Within DD-r2SCANH with spin-orbit coupling, Ba3Ta2O8 (R-3m) is found to have an offset of the lowest direct gap above the band gap computed with DD-r²SCANH of 0.04 eV.
Within DD-r2SCANH with spin-orbit coupling, Cu2GaAlS4 (I-4) is found to have an offset of the lowest direct gap above the band gap computed with DD-r²SCANH of 0.00 eV.
scheelite-type HfGeO4 was studied in DD-r2SCANH with spin-orbit coupling, where its offset of the lowest direct gap above the band gap computed with DD-r²SCANH equals 0.18 eV.
CaHI (P4/nmm) was studied in DD-r2SCANH with spin-orbit coupling, where its offset of the lowest direct gap above the band gap computed with DD-r²SCANH equals 0.40 eV.